When a surface O atom (bonded to Si, and to Al of the adsorbate; 0.3 Å below the adsorbate-free surface's top heavy atom) beside the adsorbed product of the step O-SiMe3* + AlMe3 → O-AlMe2* + SiMe4 (earlier: SiMe3(NMe2) binds at O-H and loses NMe2 as HNMe2) on OH-terminated α-cristobalite SiO2(101) bearing 4.9 single Si–OH groups per square nanometer (at a coverage of 0.61/nm²) is calculated with r2SCAN+rVV10 (remark: the product may have lower forms), the d(O–Si) is 1.59 angstrom and the surface–adsorbate O–Al bond length is 1.75 angstrom.